With r2SCAN+rVV10 with HSE06 band edges, we obtain for substitutional Fe on the Sn site in Sn3SrS4 (Pm) (site 1a: 0.21 0 0.51) a number of unpaired electrons per defect of charge 0 of 4 and a number of unpaired electrons per defect of charge -1 of 3.